crystal & case & functional & remark & lower limit of the common logarithm of the Ru(0001)-to-HfO2 uptake-rate ratio at 150 °C & log10(uptake rate on Ru(0001) / uptake rate on HfO2) at 150 °C, upper limit \\
\hline
pair of bare Ru(0001) and, as its reference, amorphous HfO2 with 6.7 OH/nm² & initial uptake of HfI4 after the inhibitor acetylacetone (enol) (100 Pa; a layer with a one-molecule gap in each cell wherever it stays), gas-phase precursor at a pressure of 10 Pa & transition-state theory on optB88-vdW//r2SCAN+rVV10 (no better than guessing on published processes) & r2SCAN+rVV10 missed its lab check on sticking probabilities; first steps on ideal surfaces, not a film's selectivity; one patch of a glass that a learned potential made; the limits are for a further step that takes 1 s or no time; this approach missed its lab check on selectivity; uptake on HfO2 is rough; uptake on Ru(0001) may be too high & 0.0 & 3.1 \\